Relaxed structures from a DFT study of the reaction Si-H* + Ni(acac)2 → Si-Ni(acac)* + Hacac (ligand exchange on a hydrogen-ended surface) on Si(100)-(2×1), with one H on each dimer atom

They can include metastable forms and reference structures, such as a clean host or a free molecule. Learned potentials proposed many of the starting structures, and made any amorphous part.

A slab (C5H30NiO2Si56, net moment 2 μB), relaxed in r2SCAN+rVV10 with the first 32 atoms held:
94
Lattice="10.8715 0 0 0 10.8715 0 0 0 30" pbc="T T F"
H 0.806 0.806 6.005
H 6.239 0.804 6
H 1.912 1.912 6.005
H 7.35 1.914 6
H 3.524 3.524 6.005
H 8.957 3.522 6
H 4.63 4.63 6.005
H 10.068 4.632 6
H 0.804 6.239 6
H 6.242 6.242 6.005
H 7.348 7.348 6.005
H 1.914 7.35 6
H 3.522 8.957 6
H 8.959 8.959 6.005
H 4.632 10.068 6
H 10.066 10.066 6.005
Si 0 0 6.928
Si 5.436 0 6.928
Si 2.718 2.718 6.928
Si 8.154 2.718 6.928
Si 0 5.436 6.928
Si 5.436 5.436 6.928
Si 2.718 8.154 6.928
Si 8.154 8.154 6.928
Si 4.077 1.359 8.287
Si 9.513 1.359 8.287
Si 1.359 4.077 8.287
Si 6.795 4.077 8.287
Si 4.077 6.795 8.287
Si 9.513 6.795 8.287
Si 1.359 9.513 8.287
Si 6.795 9.513 8.287
Si 8.129 0.023 9.645
Si 5.461 2.692 9.643
Si 10.852 2.734 9.643
Si 8.173 5.414 9.633
Si 2.696 5.455 9.642
Si 0.019 8.139 9.647
Si 5.417 8.18 9.641
Si 2.737 10.851 9.652
Si 1.344 1.35 10.941
Si 4.076 4.069 10.916
Si 6.793 6.79 10.911
Si 9.498 9.512 10.931
Si 6.794 1.356 11.088
Si 9.509 4.076 11.06
Si 1.362 6.798 11.074
Si 4.101 9.53 11.084
Si 2.732 2.699 12.238
Si 5.431 5.438 12.224
Si 8.148 8.138 12.239
Si 10.834 10.869 12.274
Si 5.461 0.003 12.52
Si 8.142 2.739 12.469
Si 10.867 5.423 12.453
Si 2.738 8.164 12.451
Si 1.434 4.003 13.686
Si 6.707 4.16 13.723
Si 4.152 6.734 13.704
Si 9.44 6.835 13.706
Si 1.306 9.579 13.694
Si 9.545 1.323 13.761
Si 4.017 1.439 13.764
Si 6.899 9.422 13.753
Si 2.201 0.496 14.927
Si 0.537 2.226 14.941
Si 4.897 3.282 14.945
Si 3.192 4.964 14.904
Si 7.649 5.932 14.945
Si 5.943 7.633 14.942
Si 10.449 8.577 14.913
Si 8.725 10.195 15.005
Ni 8.629 1.346 15.906
H 2.503 0.09 16.329
H 0.269 2.633 16.348
H 2.805 5.342 16.298
H 8.027 5.542 16.338
H 5.559 7.996 16.341
H 10.857 8.175 16.293
O 6.792 0.961 16.379
H 5.225 3.064 16.379
H 4.91 10.442 17.26
O 8.918 2.449 17.387
H 4.208 1.164 17.513
C 6.33 1.132 17.553
C 5.006 0.49 17.836
C 8.146 2.58 18.396
C 6.934 1.91 18.552
H 4.87 0.288 18.897
H 8.698 4.528 19.023
H 6.401 2.03 19.485
C 8.634 3.525 19.452
H 9.643 3.243 19.754
H 7.98 3.549 20.321
